DFT results

1. orthorhombic Ba2SmInSe5 in Cmc2_1: r2SCAN+rVV10 (remark: 4f levels left out) theoretical band gap 1.51 eV